Calculated properties

compound & symmetry & case & theory & remark & result \\
\hline
α-cristobalite SiO2(101) with 4.9 single silanols per nm² & - & band of the torsion of OH bonded to Si (one mode per cell) at the reacting site before the step O-HfCl3* + MeNH2 → O-HfCl2(NHMe)* + HCl (earlier: HfCl4 binds at O-H and loses Cl as HCl), 1.6 nm² cell & rev-vdW-DF2 & not checked against measurements & surface-normal component of the infrared intensity per cell 2.9 km/mol \\
V2AlC & P63/mmc & MAX-phase structure, in shear on (10-10) along [-12-10], other stresses relaxed & DFT-r2SCAN & - & ε$_{⊥}$ (normal to the slip plane) at shear strain γ = 1.4% 0.0 %; ε$_{⊥}$ (normal to the slip plane) at shear strain γ = 3.5% 0.1 %; ε$_{⊥}$ (normal to the slip plane) at shear strain γ = 7% 0.4 %; ε$_{⊥}$ (normal to the slip plane) at shear strain γ = 10.5% 0.9 %; ε$_{⊥}$ (normal to the slip plane) at shear strain γ = 14% 1.5 %; ε$_{⊥}$ (normal to the slip plane) at shear strain γ = 17.5% 2.4 % \\
amorphous HfO$_{2}$ surface carrying 6.7 × 10¹⁴ OH/cm² & - & band of the O-H stretch of weakly hydrogen-bonded OH bonded to two Hf (the lower in wavenumber of 2 such; one mode per cell) at the reacting site after the step O-H* + HfCl4 → O-HfCl3* + HCl, lateral cell size 1.2 nm² & rev-vdW-DF2 & not checked against measurements; one small patch, and a learned potential made the glass; the product may have lower forms & surface-normal component of the infrared intensity per cell 77 km/mol \\
theta-Al2O3 & C2/m & Ga on Al's site next to Hf on Al's site, charge 0, spin 1/2, on the Al site with 4 O at a mean 1.77 Å and the Al site with 6 O at a mean 1.93 Å, about C1 symmetry & DD-PBE0 on HSE06 geometries & this charge is never the stable one & total net spin on aluminum atoms 0.11 electrons; total net spin on gallium atoms 0.17 electrons; total net spin on hafnium atoms 0.33 electrons; total net spin on oxygen atoms 0.39 electrons \\
adsorbed SiCl$_{4}$ → adsorbed SiCl$_{3}$ + adsorbed Cl on Co/Si-terminated CoSi(100) bearing 3.2 Me-amd ligands per nm² & - & 1.56 nm² cell, Me-amd: N,N'-dimethylacetamidinate & rev-vdW-DF2 & the layer has a lower arrangement that the search missed; the barrier may be too low, as DFT didn't follow the whole path; a lower path may have been missed & Si-Cl bond length in the transition state (breaking bond) 2.38 Å; absolute value of the transition-state imaginary frequency, frozen slab 50 cm^-1; net atomic Bader charges summed over the adsorbate in the transition state -0.71 e; zero-point energy contribution to the forward activation barrier -0.05 eV \\
clean ($\bar{1}$11) surface of monoclinic ZrO$_{2}$ & - & ordered monolayer of the phosphonic acid C11H26NO3P (R-PO(OH)2 → RPO3H* + H*, R = 11-aminoundecyl, H* on a surface anion), Γ = 2.25 molecules nm⁻², 1/cell & optB88-vdW on rev-vdW-DF2 geometries & this kind of calculation missed its lab check; such changes were mostly too negative; protons moved, so the layer isn't quite the equation's product & coating-induced vacuum level shift without band bending -1.47 eV \\
step HCOOH* → HCOO* + H* on hfac-precovered Ir(211) (1.6 hfac/nm²) & - & 1.82 nm² cell, hfac: hexafluoroacetylacetonate & RPBE//rev-vdW-DF2 & any barrier to entering the layer is left out & E$_{TS}$ relative to the gas-phase reactant -0.32 eV \\
amorphous form of In$_{2}$O$_{3}$ & - & In atom (neighbours O at 2.05, 2.06, 2.07 and 2.11 Å; nearest metal In at 3.32 Å; 2.23 Å from the defect) at an O vacancy (charge +2; the missing O was bonded to 3 In; nearest metals In at 2.1 Å, In at 2.2 Å, In at 2.5 Å, In at 3.4 Å and In at 3.8 Å) & DFT-r2SCAN & such values missed their lab check, which had only other elements; a learned potential made the glass & nuclear quadrupole interaction constant C_Q(¹¹⁵In) 320 MHz; quadrupolar asymmetry parameter η$_{Q}$ 0.38 \\